formula & symmetry & system & theory & frequency below which heat is carried (50%) [cm-1] & frequency below which heat is carried (90%) [cm-1] \\
\hline
Co2FeAl & Fm-3m & at 300 K & r2SCAN & 160 & 232 \\
SrCaMgP2 & Cmc21 & at 600 K & r²SCAN+rVV10 & 54 & 197 \\
Ge$_{3}$Te$_{2}$Se & P3m1 & 600 K & r²SCAN+rVV10 & 50 & 112 \\
gamma-Fe$_{2}$WO$_{6}$ & - & 300 K & r²SCAN+U & 67 & 191 \\
Ca$_{4}$P$_{2}$Te & Fd-3m & 300 K & r²SCAN+rVV10 & 42 & 129 \\
MnCrO$_{4}$ & Cmcm & 600 K & r²SCAN+U & 76 & 183 \\
Bi$_{3}$GaS$_{6}$ & Cmc2$_{1}$ & 300 K & r²SCAN+rVV10 & 28 & 149 \\
Sc$_{2}$Te$_{3}$ & P2$_{1}$/m & 600 K & r²SCAN+rVV10 & 35 & 86 \\
AgCr3O8 & C2/m & at 600 K & r²SCAN+U & 74 & 337 \\
Ta$_{5}$N$_{6}$ & P6$_{3}$/mcm & 600 K & r2SCAN & 115 & 194 \\
double perovskite Ba$_{2}$ScTaO$_{6}$ & - & 600 K & r2SCAN & 81 & 296 \\
EuSnTeO₆ & P312, trigonal & at T = 600 K & r2SCAN & 61 & 168 \\
Ba$_{2}$InGaO$_{5}$ & Imma & 300 K & r2SCAN & 66 & 408 \\
GeSi$_{64}$ & P-43m & 300 K & r2SCAN & 124 & 255 \\
LaYGa$_{2}$O$_{6}$ & Pmc2$_{1}$ & 300 K & r2SCAN & 63 & 202 \\
CuRu$_{2}$(P$_{2}$O$_{7}$)$_{2}$ & P-1 & 300 K & r2SCAN & 60 & 199 \\
spinel ZnCr$_{2}$Se$_{4}$ & - & 300 K & r2SCAN & 48 & 114 \\
A7 P & R-3m & 600 K & r²SCAN+rVV10 & 145 & 243 \\
Mg$_{6}$Sn$_{2}$Ge & Immm & 600 K & r2SCAN & 57 & 190 \\
Gd$_{4}$B$_{4}$O$_{11}$F$_{2}$ & C2/c & 600 K & r2SCAN & 57 & 471 \\
NiGa2O4 & P4122 & at 600 K & r²SCAN+U & 69 & 152 \\
DyZnPO & R-3m & 600 K & r2SCAN & 52 & 123 \\
bcc Ta & - & 600 K & r2SCAN & 105 & 140 \\
ZnBeTe2 & I-42d & at 300 K & r²SCAN+rVV10 & 37 & 96 \\
CeVO$_{4}$Cl & C2/m & 600 K & r2SCAN & 54 & 434 \\
Cr$_{4}$V$_{2}$O$_{9}$ & P-3c1 & 600 K & r²SCAN+U & 103 & 260 \\
CaPdP$_{2}$O$_{7}$ & Imma & 600 K & r2SCAN & 66 & 253 \\
Tl2SrO4 & Pnma & at 300 K & r2SCAN & 53 & 144 \\
K$_{3}$P$_{11}$ & Pbcn & 300 K & r²SCAN+rVV10 & 23 & 51 \\
RhSbS$_{4}$ & C2/m & 300 K & r²SCAN+rVV10 & 69 & 143 \\
Mg3Cr2Si3O12 & Ia-3d & at 300 K & r²SCAN+U & 93 & 447 \\
AuSbO$_{4}$ & Cc & 600 K & r2SCAN & 60 & 148 \\